crystal, space group, case, method, ionization energy [eV]
β-NaFeO2-type MgSnN₂, -, (120) surface plane, DFT (r2SCAN), 4.67
ZnGeSb₂, "Pna2₁, #33", (120) surface plane, r2SCAN+rVV10, 4.58
MgNiMnO4, Cmmm, (101) surface, r2SCAN+U, 5.83
Sc₃RhO₆, "R3̄, #148", (213̄4) surface plane, r2SCAN+rVV10, 4.46
AsS₂, "P2₁, #4", (101̄) surface plane, r2SCAN+rVV10, 5.71
Li₂BaGe, "Pmmn, #59", (101) surface plane, DFT (r2SCAN), 2.72
Li₅GaS₄, "P4̄2m, #111", (100) surface plane, DFT (r2SCAN), 4.81
LaO(O₂), "Cmcm, #63", (010) surface plane, DFT (r2SCAN), 5.39
half-Heusler LiMgBi, "F4̄3m, #216", (110) surface plane, r2SCAN+rVV10, 4.38
Cs₂LaF₅, "Pnma, #62", (101) surface plane, DFT (r2SCAN), 6.88
YPdF₇, "P2₁, #4", (001) surface plane, DFT (r2SCAN), 9.66
NaLi3S2, P-3m1, (01-11) surface, DFT (r2SCAN), 4.70
BeB₄O₆(OH)₂, "P2₁, #4", (201) surface plane, DFT (r2SCAN), 6.79
Ba3LaMo3O12, P-1, (001) surface, r2SCAN+U, 2.90
AgHgSiF7, I212121, (001) surface, DFT (r2SCAN), 7.84
Cs₄SiTe₄, "P4̄3m, #215", (100) surface plane, r2SCAN+rVV10, 3.59